Simulation summary

With ωB97M-V//r2SCAN+rVV10, we obtain for the reaction Ge-O-H* + Hf(NMe2)4 → Ge-O-Hf(NMe2)3* + HNMe2 (next cycle's ligand exchange; following O-H* + GeCl4 → O-GeCl3* + HCl and then O-GeCl3* + H2O → O-GeCl2(OH)* + HCl and then O-GeCl2(OH)* + H2O → O-GeCl(OH)2* + HCl and then O-GeCl(OH)2* + H2O → O-Ge(OH)3* + HCl; the grafted Ge is bonded to one O of the surface) on α-cristobalite SiO2(101) with 4.9 single Si-OH groups per nm² (1.63 nm² cell) (remark: not checked against measurements) an adsorption energy before reaction (negative if bound) of -1.41 eV, a reaction energy (from the separated reactants to the separated products, at the best site found) of -1.53 eV and a reaction energy (from the separated reactants to the adsorbed products, before desorption) of -1.24 eV.

With r2SCAN+rVV10, we obtain for the etch step (*Si)2(*SiH)SiF + H2O2(g) → (*Si)2SiF(OH) + *SiH(OH) (H2O2 breaking the Si-Si dimer bond) on Si(100)-(2×1), with one H on each dimer atom (1.18 nm² cell) (remark: not checked against measurements) an adsorption energy before reaction (negative if bound) of -0.32 eV and a reaction energy (from the separated reactants to the product, at the best site found) of -5.61 eV.

Calculations on the reaction SiH4(g) + Cl* → H* + SiH3Cl(g) (exchange with a surface group; the two bonds swap partners) at a surface Ge atom on Cl-covered Ge(001)-2×1 (2.56 nm² cell) with ωB97M-V//r2SCAN+rVV10 with a CCSD(T) cluster correction (remark: not checked against measurements) yield an adsorption energy before reaction (negative if bound) of -0.16 eV, a reaction energy (from the separated reactants to the separated products) of -0.31 eV, a reaction energy (from the separated reactants to the adsorbed products, before desorption) of -0.57 eV and a desorption energy of the gaseous product of 0.26 eV.

With ωB97M-V//r2SCAN+rVV10 with a CCSD(T) cluster correction, we obtain for the reaction B2H6(g) → BH3* + BH3(g) (dissociative adsorption; one BH3 stays on the C atom) at the two atoms of one dimer (bare Si and bare C) on 2×1-reconstructed Si(001), otherwise H-terminated (2.36 nm² cell) (remark: not checked against measurements) an adsorption energy before reaction (negative if bound) of -0.22 eV.